Simulation summary

When an ordered monolayer of the amine C18H39N (R-NH2 → RNH2*, R = octadecyl) on uncovered β-Mo2N (001) surface (Γ = 3.69 molecules nm⁻², 2/cell) is calculated with rev-vdW-DF2 (remark: r2SCAN+rVV10's magnetism here may be an artefact), the n(gauche) for the tail bonds is 0 per cell, the mean number of surface anchoring bonds is 1 per molecule and the mean d(N_mol–Mo_surf) is 2.29 Å.
When gaseous ScI2 (name: scandium diiodide) is calculated with G0W0@ωB97X-D3(BJ)//ωB97X-D3(BJ) (remark: not checked against measurements), the ionisation energy of occupied level 7, counted from the highest, degenerate levels grouped is 39.4 eV.
When (Mg, Ti)-codoped w-Al0.67Sc0.33N with Mg on 4.17% and Ti on 4.17% of cation sites (0 GPa, one Al28Sc16Ti2Mg2N48 quasirandom supercell, lowest of the unconstrained ferroelectric switching paths found, 48 formula units) is calculated with r2SCAN+rVV10, the volume per cation site (TS) is 22.34 Å³, the axial ratio c/a at the transition state is 1.296 and the calculated VBM–CBM gap (at the transition state) is 1.52 eV.
We ran PBEsol at r2SCAN's lattice on a P–P defect pair (P_{C}–P_{Si}) in 4H-silicon carbide in P63mc (4H polytype, charge 0, Cs symmetry, local vibrational mode: the 3rd highest of 3, mostly of atoms other than the defect's P, in a phonon gap) (remark: its lab check passed, but had no case like this) and found that its harmonic wavenumber is 696 cm-1.
When Se on N's site in beta-Si3N4 in P63/m (charge +2, spin 1/2, on the N site with 3 Si at a mean 1.73 Å, about C3h symmetry, nucleus: Se with 3 Si at 2.25 Å, part of the defect and with the most spin) is calculated with PBEsol on HSE06 geometries, the spin density integrated over the atom's Voronoi cell is 0.449 electrons.
When vacancy–substitutional complex V_S–Ni_Mo in a freestanding 2H-MoS2 sheet is calculated with HSE06 (remark: such values missed their lab check), the charge-state transition level (-2/-1) referenced to the VBM is 2.59 eV, the charge-state transition level (-2/-1) under the CBM is -0.37 eV and the ε(-1/-2) vs. vacuum is -3.78 eV.
We ran r2SCAN on an O atom (bonded to 1 In and 2 Ga; to 2 In and 1 Ga without the defect; 2.90 Å from the defect) at an O vacancy holding one H (charge -1; as H on metal; the missing O was bonded to 3 In; nearest metals In at 1.8 Å, In at 2.3 Å, In at 2.5 Å, Zn at 2.9 Å and Ga at 3.0 Å) in non-crystalline In–Ga–Zn oxide with [In]:[Ga]:[Zn] = 2:3:1 (remark: such values missed their lab check; a learned potential made the glass; metals trap two of the electrons, and in HSE06 such forms are almost never as stable as charge +1) and found that its ¹⁷O quadrupole coupling constant (C_Q) is 5.43 MHz and its asymmetry parameter η of the electric field gradient tensor is 0.38.
When C on N's site next to N on O's site in Si2N2O in Cmc21 (charge -1, spin 1/2, about C1 symmetry, nucleus: O with 2 Si at 1.62 to 1.63 Å, 2.81 Å from the atom with the most spin) is calculated with r2SCAN on HSE06 geometries, the nuclear quadrupole coupling constant of ¹⁷O is -4.81 MHz and the spin density integrated over the atom's Voronoi cell is 0.022 electrons.
We ran r2SCAN on a Zn atom (bonded to 3 O and 1 H; to 4 O without the defect; 1.68 Å from the defect) at an O vacancy with one H 3.7 Å away (charge -1; as H on metal; the missing O was bonded to 4 Zn; the metals nearest to the vacant site are Zn at 1.3 Å, Zn at 1.7 Å, Zn at 1.7 Å, Zn at 2.8 Å and In at 3.3 Å) in amorphous ternary oxide containing indium and zinc in a mole ratio of 1 to 3 (remark: such values missed their lab check; a learned potential made the glass; it may ionize in a larger cell; metals trap two of the electrons, and in HSE06 such forms are almost never as stable as charge +1; includes a lasting rearrangement of the glass) and found that its ⁶⁷Zn quadrupole coupling C_Q (eQV_zz/h) is 10.1 MHz and its asymmetry parameter η of the electric field gradient tensor is 0.41.
We ran r2SCAN on phosphorus-doped P6₃mc GaN with 1.39% substitution on the nitrogen sublattice (6.1×10²⁰ dopant atoms/cm³) (periodic charge-neutral doping, pristine r2SCAN lattice constants, SOC not included) (remark: not checked against measurements) and found that its conduction-band velocity normalised to the undoped value, after correction for supercell folding, at the energy to which one electron per dopant would fill the band is 0.99, its unfolded CB spectral weight at E_F assuming 1 e⁻ per dopant is 98 %, its proportion of conduction-band wavefunction weight on P sites at E_F assuming one electron per dopant is 0.5 % and its fraction of the conduction band on the replaced host atom prior to doping, at the filling level for one electron per dopant is 0.9 %.
We ran r2SCAN on an In atom (bonded to 6 O; 3.93 Å from the defect) at an O vacancy with one H 4.0 Å away (charge +1; as H on metal; the missing O was bonded to 1 In and 2 Zn; the metals nearest to the vacant site are Zn at 1.8 Å, In at 2.2 Å, Zn at 2.3 Å, In at 2.8 Å and Ga at 3.1 Å) in InGaZnO4 quenched into the amorphous state at 270 K ps⁻¹ (remark: not checked against measurements; a learned potential made the glass; includes a lasting rearrangement of the glass; without the cell's charged background, about 0.2 eV higher per unit of positive charge; with the core hole its sign may differ) and found that its initial-state contribution to the In 1s binding energy shift from the average over In atoms in the defect-free film is -0.42 eV and its ΔE_B(In 1s, initial state) with respect to the same site in the defect-free cell is -0.44 eV.
We ran RPBE ΔSCF on r2SCAN+rVV10 geometries on an O atom (bonded to 3 Ti of the surface) of reacted acetylacetone (enol) (split into C5H7O (on Ti), O (on Ti) and H (on Ti)) on adsorbate-free Ti(0001) (θ = 0.84 nm⁻²) (remark: not checked against measurements; other products may be lower) and found that its core-level O 1s binding-energy shift (relative to O bonded to C in gaseous Hacac, after adding the adsorbate-free surface's work function) is -2.61 eV.
We ran CCSD(T)//ωB97X-D3(BJ) on dissociative ionization of gas-phase WFCl5 by electron impact to give WFCl4⁺ + Cl + 2e⁻ (remark: not checked against measurements; some of this molecule's thresholds have a large triples correction) and found that its E_th (thermochemical, 0 K) is 10.83 eV.
We ran HSE06 on r2SCAN geometries on one impact of a neutral 5 eV Cl atom on initially bare Si(100), with buckled dimers (p(2×2)), after adding 13.5 F per nm² (incident along the normal, aimed at a point 0.1 Å from the highest Si atom, on a line that passes 1.30 Å from F 0.8 Å above the top and 1.50 Å from F 0.6 Å above the top, slab at 0 K, at the moment of the greatest force on the projectile) (remark: not checked against measurements; one trajectory, not a mean) and found that its potential energy relative to the slab at rest and the projectile at infinity is 1.74 eV.
We ran G0W0@ωB97X-D3(BJ)//ωB97X-D3(BJ) on gaseous Ir(EtCp)(C2H4)2 (name: (ethylcyclopentadienyl)bis(ethylene)iridium) (remark: not checked against measurements) and found that its ionisation energy of occupied level 19, counted from the highest, degenerate levels grouped is 18.3 eV, its ionisation energy of occupied level 20, counted from the highest, degenerate levels grouped is 18.6 eV, its ionisation energy of occupied level 21, counted from the highest, degenerate levels grouped is 19.0 eV, its ionisation energy of occupied level 22, counted from the highest, degenerate levels grouped is 20.6 eV, its ionisation energy of occupied level 23, counted from the highest, degenerate levels grouped is 22.6 eV and its ionisation energy of occupied level 24, counted from the highest, degenerate levels grouped is 23.4 eV.
When an ordered monolayer of the alcohol C10H5F17O (R-OH → RO* + ½ H2, R = 1H,1H,2H,2H-perfluorodecyl) on bare W(110) (3.54 molecules per nm², 1 per cell) is calculated with rev-vdW-DF2, the n(gauche) for the tail bonds is 0 per cell, the mean number of surface anchoring bonds is 3 per molecule and the mean d(O_mol–W_surf) is 2.20 Å.